Calculations on Fe2NaO4 in P2/m, #10 with DFT (r2SCAN) (remark: the magnetic order is undecided) yield a magnetization M of 0.4 Bohr magnetons per atom.
Calculations on C4GdW3 in R3m, #160 with DFT (r2SCAN) (remark: the magnetic order is undecided) yield a magnetization M of 0.9 Bohr magnetons per atom.
With DFT (r2SCAN), we obtain for F6GaY in Fm-3m, #225 a magnetization M of 0.0 Bohr magnetons per atom.
Calculations on potassium aurate(III) (KAuO2) in Pmmm, #47 with hybrid DFT (HSE06) yield a magnetization M of 0.0 Bohr magnetons per atom.
Calculations on B6Ba2O11 in Pm, #6 with DFT (r2SCAN) yield a magnetization M of 0.0 Bohr magnetons per atom.
Calculations on Ga4O9Sr3 in P-1, #2 with DFT (r2SCAN) yield a magnetization M of 0.0 Bohr magnetons per atom.
Calculations on MoZn7 in Fm-3m, #225 with DFT (r2SCAN) yield a magnetization M of 0.0 Bohr magnetons per atom.
Calculations on F9Fr5Pb2 in I4/mmm, #139 with DFT (r2SCAN) yield a magnetization M of 0.0 Bohr magnetons per atom.